DFT results

ZrI₄* + H* → ZrI₃* + HI* step on Al-terminated ZrAl₃(110) with the D0₂₃ structure by r2SCAN+rVV10//rev-vdW-DF2 (remark: the same calculation in rev-vdW-DF2 missed its lab check; the saddle is only one stage's, and another may be higher; DFT didn't follow the whole path) => transition-state energy relative to the separately adsorbed reactants 2.36 eV
clean TiN(100), surface Ti atom (bonded to 5 N, and to Si of the adsorbate; 0.1 Å below the adsorbate-free surface's top heavy atom; one of 2 alike) beside the adsorbed product of the step Si2Cl6 → SiCl3* + SiCl3* (SiCl3 = trichlorosilyl), adsorption density 0.86 nm⁻² by r2SCAN ΔSCF on r2SCAN+rVV10 geometries (remark: its lab check passed, but had no case like this; the product may have lower forms) => Ti 2p3/2 BE shift from the substrate signal 0.04 eV, initial-state component of the Ti 2p3/2 binding energy shift with respect to the substrate line 0.01 eV, Ti 2p3/2 XPS shift due to final-state effects, measured from the substrate's own peak 0.03 eV
zinc-blende SiC (3C, F-43m) with 6.25% O substitution on the Si sublattice (3.0×10²¹ dopants/cm³), ordered uncharged dopants of point symmetry mm2, r2SCAN-optimized lattice of the undoped material, spin-orbit effects ignored by TASK on r2SCAN geometries (remark: not checked against measurements) => doping-induced energy shift of the lowest sublevel of the split minority-spin conduction band minimum 0.378 eV, share of the minority-spin CBM spectral weight carried by the lowest split level 49 %, change in energy with doping of the next-to-lowest level split from the bottom of the conduction band, for minority spin 0.455 eV, minority-spin spectral weight of the second-lowest CBM sublevel 31 %
hexagonal La₂O₃ in P3̄m1, complex formed by a Sr atom occupying a La lattice site and an Y atom occupying a La lattice site, q = 0, S = 1/2, approximately C1 symmetry by DFT-HSE06 (remark: a lower, rearranged state exists) => total lanthanum spin population 0.00 electrons, total oxygen spin population 1.02 electrons, total strontium spin population -0.01 electrons, total yttrium spin population -0.01 electrons
Si(001)-2×1 surface without adsorbates, gain peak (mostly the Si-H stretch of SiH2 bonded to Cl and Ge; the higher in wavenumber of 2 such) in the infrared difference spectrum (after less before, reacting groups only, field normal to the surface, 20 cm-1 line width) of the step SiH3Cl(g) → SiH2Cl* + H* (at the two atoms of one dimer (bare Si and bare Ge)), supercell cross-section 2.4 nm² by r2SCAN+rVV10 (remark: not checked against measurements; the product may have lower forms) => gain in integrated IR intensity per cell, taken as that of one line of matching height 24 km/mol
clean anatase TiO₂(101), Ti atom (in C9H21O3Ti; bonded to 3 O, and to 2 O of the surface) of the adsorbed product of the step Ti(OiPr)4 → Ti(OiPr)3* + OiPr*, adsorption density 0.86 nm⁻² by r2SCAN+rVV10 (remark: the product may have lower forms) => length of the shortest titanium–oxygen bond 1.77 angstrom, length of the longest titanium–oxygen bond 1.93 angstrom, min. Ti-O bond length (to surface) 1.84 angstrom, longest Ti–O(surf) bond length 2.12 angstrom, vertical position with respect to the top non-H surface atom prior to adsorption 1.2 angstrom
bare Ir(111), band of the bend of CH bonded to two C and Pt (mixed with the C-C stretch of CH bonded to two C and Pt; the 2nd highest in wavenumber of 4 such; one mode per cell) at the reacting site after the step Pt(MeCp)Me3 → C9H15Pt* + H* (Pt(MeCp)Me3 dissociates at a C-H bond of the ring's methyl), 1.0 nm² cell by DFT-PBEsol (remark: such values missed their lab check in r2SCAN+rVV10; the product may have lower forms) => harmonic frequency ω 1035 cm⁻¹
bare (100)-oriented copper surface, C atom (in C2H5; bonded to 2 H and C, and to 2 Cu of the surface) of the adsorbed product of the step ZnEt2 → ZnEt* + Et*, adsorption density 0.99 nm⁻² by PBEsol ΔSCF on r2SCAN+rVV10 geometries (remark: not checked against measurements; the product may have lower forms) => ΔBE (C 1s, adsorbate-free surface WF added) vs. C bonded to 3 H and C in DEZn gas -2.17 eV
one-layer WS₂, etch step O3(g) → O (on 1 S) + O2 (near the surface, with no covalent bond to it) (O3 breaking its O-O bond), 1.39 nm^2 surface supercell by HSE06-D3(BJ)//r2SCAN+rVV10 (remark: not checked against measurements; a spin crossing wasn't calculated) => apparent activation barrier relative to the separated reactants 0.79 eV
amorphous 3:2:1 indium-gallium-zinc oxide, Zn atom (bonded to 4 O; 3.39 Å from the defect) at interstitial H (charge -1; as H on metal; nearest metals In at 1.8 Å, Ga at 2.0 Å, Zn at 2.0 Å, Ga at 2.8 Å and Ga at 3.1 Å) by DFT-r2SCAN (remark: such values missed their lab check; a learned potential made the glass; usually not the lowest form at this charge) => C_Q(⁶⁷Zn) 32.8 MHz, EFG asymmetry parameter η 0.82
F absorbed interstitially beneath the Ni-terminated (100) surface of δ-phase Ni₂Si, axes b < a < c, weakest-bound F of an adlayer of 9.6 atoms/nm² (5 per cell) moved into its most stable site no more than 2.15 Å below the surface, other F atoms left on the surface by rev-vdW-DF2 (remark: the layer reconstructs the surface, and other reconstructions may be lower; a whole plane shifted sideways, so it may depend on the slab's size) => max. host atom displacement (combined effect of all F in the cell) 1.36 angstrom, host deformation energy E_def (per cell, all F atoms combined) 3.07 eV
monoclinic HfO₂, complex formed by an In atom occupying a Hf lattice site and a Ta atom occupying a Hf lattice site, charge +1, spin 1/2, about C1 symmetry, nucleus: Hf with 7 O at 2.04 to 2.23 Å, 2.23 Å from the atom with the most spin by DD-PBE0 on HSE06 geometries => spin density integrated over the atom's Voronoi cell -0.012 electrons
amorphous carbon-doped silicon oxide (SiCOH) with a methyl/Si molar ratio of one third (represented by Si₃₀C₁₀O₅₅H₃₀), reaction Si-O + HBr → Si-Br + H-O of one molecule with one Si-O bond, minimum from a search over such bonds by PBE0-D3(BJ) on r2SCAN+rVV10 geometries (remark: the same calculation in r2SCAN+rVV10 missed its lab check on reaction energies; the glass is a bond-switching model) => ΔEr with respect to the isolated gas molecule and the empty glass host (exothermic if < 0) -0.44 eV
gaseous CoH(iPr-amd), name: (N,N'-diisopropylacetamidinato)hydridocobalt by B2GP-PLYP-D3(BJ)//ωB97X-D3(BJ) (remark: not checked against measurements; the double hybrid and the other functionals disagree; spin-contaminated; an electronic state is unsure) => EA_v -0.35 eV
rock-salt ZrN in Fm-3m, Fe on Zr's site by DFT-r2SCAN (remark: not checked against measurements) => relaxation volume ΔV_rel -3.3 Å³, m_loc (solute) 3.2 μB, total magnetization change on defect formation 3.2 μB, slope of the defect formation energy versus biaxial strain in the (001) plane (tensile positive) 85 meV/%, strain derivative of the defect formation energy under uniaxial tension along [100] 35 meV/%
reaction TaH2(NH2)Cp2* → TaH(NH2)Cp2* + H* on N-terminated ε-TaN(10-11) by RPBE//rev-vdW-DF2 (remark: this method puts whole depositions too far uphill; an adsorbate's ring lies on the surface, and has nearly left its metal) => ΔEr (each adsorbed species calculated separately) -0.18 eV
SiFI₃ on Co/Si-terminated CoSi₂(110) by optB88-vdW//rev-vdW-DF2 (remark: the same calculation in rev-vdW-DF2 missed its lab check on binding energies) => adsorption free energy in the harmonic approximation at 200 °C and 10 Pa 0.25 eV, adsorption free energy in the harmonic approximation at 300 °C and 10 Pa 0.52 eV, adsorption free energy in the harmonic approximation at 400 °C and 10 Pa 0.78 eV
reaction Cu(Me-amd)* + H* → Cu* + HMe-amd* on Al-terminated θ-CuAl2(001) precovered with 16.4 H per nm², 1.46 nm² cell, HMe-amd: N,N'-dimethylacetamidine, Me-amd: N,N'-dimethylacetamidinate by RPBE//rev-vdW-DF2 (remark: the surface itself rearranges; the layer rearranges into a higher form than its reference, and a lower one may exist; an adsorbed state may be short-lived; it may split as it lands; the barrier may be too high, as the path starts above the reactants' lowest state; the search may have missed a lower arrangement of the layer; may include a further rebuilding of the surface; a lower path, on which other bonds change too, may exist; the barrier may be too low, as DFT didn't follow the whole path; DFT didn't follow the whole path) => transition-state energy relative to the separately adsorbed reactants 2.48 eV
hydroxyl-covered α-Al₂O₃(0001) surface bearing 15.3 bridging OH groups nm⁻², reaction O-H* + Ta(NtBu)(NEt2)3 → O-Ta(NtBu)(NEt2)2* + HNEt2 (first ligand exchange), periodic surface cell, 1.37 nm² by rev-vdW-DF2//r2SCAN+rVV10 (remark: r2SCAN+rVV10 missed its lab check on barriers) => Ea from the adsorbed state 1.10 eV, relative energy of the transition state (zero = separated reactants) 0.01 eV, Ea,rev (from an intermediate) 0.21 eV
Ge(100)-(2×1):H with one H per dimer atom, etch step (*Ge)GeF3 + HF(g) + NH3(g) → *GeH + GeF4(g) + NH3(g) (HF breaking the last Ge-Ge back bond, with NH3 as the proton's relay; once the site has reacted with 2 HF), supercell cross-section 1.28 nm² by RPBE//r2SCAN+rVV10 (remark: r2SCAN+rVV10 missed its lab check on barriers; a higher saddle may lie on the way; may include the relief of strain in an etched pit; the saddle covers only part of the step) => transition-state energy relative to the adsorbed products 0.45 eV
SiO₂(101) (α-cristobalite, single SiOH: 4.9 nm⁻²), C atom (in C7H9O3Ru; bonded to H, O and 2 C; one of 2 alike) of the adsorbed product of the step O-Ru(EtCp)* + O3 → O-Ru(EtCpO3)* (earlier: Ru(EtCp)(dmpd) binds at O-H and loses dmpd as Hdmpd; dmpd = 2,4-dimethylpentadienyl), adsorption density 0.61 nm⁻² by r2SCAN on r2SCAN+rVV10 geometries (remark: the product may have lower forms) => Bader charge on C in the ground state 0.43 e, C Bader charge (core-hole state, incl. hole charge) -0.58 e, Bader electron gain ΔN of the adsorbate in response to core ionization (overestimates the transferred charge) 0.14
the aqueous oxidation of the Si-C bond of Si(OH)F2-CH2SiH3 (a cluster model of SiC or SiCO) by HO2⁻, 3 further explicit waters, etchant at 1 mol/L, multistep oxidation by ωB97M-V/SMD//B3LYP-D4 (remark: this method missed its lab check; the change with temperature is unreliable; B3LYP-D4 and ωB97M-V disagree, so the saddle may be misplaced; probably too high, as this functional overestimates saddles with a long O-O bond) => Gibbs free energy of activation ΔG‡ at 80 °C for the greatest climb from the reactants or any previously reached minimum (whether or not on the path) 120.6 kJ mol⁻¹, log10 of the Eyring rate constant per bond (s⁻¹) at 80 °C and 1 M etchant -5.0
amorphous In-Ga-Zn oxide (In:Ga:Zn = 2:3:1), O atom (bonded to 2 Ga and 1 Zn; 3.33 Å from the defect) at interstitial H (charge +1; as a hydroxyl; nearest metals Zn at 2.3 Å, Ga at 2.6 Å, In at 2.6 Å, In at 2.7 Å and Ga at 2.9 Å) by DFT-r2SCAN (remark: such values missed their lab check; a learned potential made the glass) => oxygen-17 quadrupolar coupling C_Q 4.74 MHz, EFG asymmetry parameter η 0.53
first transition state in the aqueous cleavage of the Si-H bond of Si(SiH3)F2-H (a cluster model of silicon) by water (helped by NH3), 3 further explicit waters, etchant at 1 mol/L, associative path; at this point: Si-O forms and 2 H transfers by B3LYP-D4/C-PCM => Si–H_LG distance (LG: leaving group) 1.477 angstrom, magnitude of the imaginary vibrational frequency 595 cm⁻¹, length of the partially formed Si-O bond 1.942 angstrom, ∠(forming bond, bond to LG) 84 °